Crystal, Case, Functional, Remark, Thermodynamic energy threshold E_thr at 0 K [eV]
gas-phase dissociative ionization e⁻ + MoCl(OEt) → MoCl + OEt⁺ (rearranged) + 2 e⁻, -, r2SCAN-D4//ωB97X-D3(BJ), not checked against measurements, 9.90
gas-phase DEA reaction SnI4 + e⁻ → SnI3⁻ + I, -, r2SCAN-D4//ωB97X-D3(BJ), not checked against measurements, -1.61
formation of the Zn(CF3)⁺/CF3⁻ ion pair in electron collisions with free Zn(CF3)2 molecules, -, r2SCAN-D4//ωB97X-D3(BJ), not checked against measurements, 9.55
dissociative attachment process e + TiCl2(OH)2 → Cl⁻ + TiCl(OH)2 in the gas phase, -, PBE0-D3(BJ)//ωB97X-D3(BJ), not checked against measurements, 0.49
"e + AlCl2(PH3) → PH3 + AlCl2+ + 2e (dissociative ionization, gas phase)", -, B2GP-PLYP-D3(BJ)//ωB97X-D3(BJ), not checked against measurements, 8.37
the gas-phase dissociative electron attachment e⁻ + SiEt(NMe2) → SiEt⁻ + NMe2, -, B2GP-PLYP-D3(BJ)//ωB97X-D3(BJ), not checked against measurements, 3.18
gas-phase ion-pair formation e⁻ + Al(Me-amd) → Al⁺ + Me-amd⁻ + e⁻, "Me-amd: N,N'-dimethylacetamidinato", CCSD(T)//ωB97X-D3(BJ), not checked against measurements, 8.63
the gas-phase dissociative electron attachment e⁻ + GePhCl3 → GeCl3 + Ph⁻, -, r2SCAN-D4//ωB97X-D3(BJ), not checked against measurements, 2.56
gas-phase DEA reaction GaOCl + e⁻ → GaO⁻ + Cl, -, r2SCAN-D4//ωB97X-D3(BJ), not checked against measurements, 1.25
electron-induced heterolytic dissociation Fe(C4H6)(CO) → Fe(C4H6)⁻ + CO⁺ in the gas phase, ligand: butadiene, PBE0-D3(BJ)//ωB97X-D3(BJ), not checked against measurements; a ground state's spin is unsure, 15.15
gas-phase dissociative electron attachment e⁻ + ScCl3(SMe2) → ScCl3⁻ + Me2S, -, ωB97M-V//ωB97X-D3(BJ), not checked against measurements, -0.60
gas-phase ion-pair formation e⁻ + GeMeF → GeMe⁺ + F⁻ + e⁻, -, PBE0-D3(BJ)//ωB97X-D3(BJ), not checked against measurements, 9.11
the gas-phase dissociative ionization e⁻ + SOBr2 → SOBr + Br⁺ + 2 e⁻, -, r2SCAN-D4//ωB97X-D3(BJ), not checked against measurements, 13.54
gas-phase EI fragmentation WF4Cl2 + e⁻ → [WF3Cl2]⁺ + F + 2e⁻, -, B2GP-PLYP-D3(BJ)//ωB97X-D3(BJ), not checked against measurements, 13.06
gas-phase dissociative ionization e⁻ + AlMe2(CH2Ph) → AlMe(CH2Ph)⁺ (rearranged) + CH3 + 2 e⁻, -, PBE0-D3(BJ)//ωB97X-D3(BJ), not checked against measurements, 9.16
gas-phase ion-pair formation e⁻ + RuMe(CO) → RuMe⁻ + CO⁺ + e⁻, -, r2SCAN-D4//ωB97X-D3(BJ), not checked against measurements, 15.51